DFT results

- tetragonal SrHfO₃ (No. 140), uniaxial strain ε = -0.75% along [110]: SCAN+rVV10 E(ε) − E(0) 0.755 meV/atom, longitudinal stress in uniaxial tension (+) or compression (−) -2.204 GPa
- Sb₄S₃ (No. 166), +1% isotropic strain within the (0001) plane: BEEF-vdW E(ε) − E(0) 0.962 meV/atom, average in-plane normal stress (+ tensile, − compressive) 0.566 GPa
- Ag2CuIn2 (C2/m), +3% biaxial strain in the (010) plane: PET-MAD-S 1.6 (machine-learned potential) E(ε) − E(0) 8.117 meV/atom, average in-plane normal stress (+ tensile, − compressive) 2.293 GPa
- Sn₉Si₂C (No. 156), uniaxial strain ε = -0.8% along [11̄00]: PET-MAD-S 1.6 (machine-learned potential) E(ε) − E(0) 0.286 meV/atom, longitudinal stress in uniaxial tension (+) or compression (−) -0.426 GPa
- Hg₄Zn₃Se₂Te₅ (No. 160), shear strain of +1.5% between the [11̄00] and [0001] directions: BEEF-vdW E(ε) − E(0) 0.288 meV/atom, σ_shear 0.191 GPa
- MgZnSSe (No. 160), +1% isotropic strain within the (101̄0) plane: CHGNet 0.3.0+D3(BJ) (machine-learned potential) E(ε) − E(0) 0.553 meV/atom, average in-plane normal stress (+ tensile, − compressive) 0.419 GPa
- Hf₃Ta₂WN₆ (No. 156), uniaxial strain ε = -1.5% along [112̄0]: PET-MAD-S 1.6 (machine-learned potential) E(ε) − E(0) 3.512 meV/atom, longitudinal stress in uniaxial tension (+) or compression (−) -6.965 GPa
- In₂Ga₃Al₂P₇ (No. 160), ε = +1.5% along [11̄00], all other strain components zero: MACE-MPA-0 (machine-learned potential) E(ε) − E(0) 2.096 meV/atom, longitudinal stress in uniaxial tension (+) or compression (−) 1.977 GPa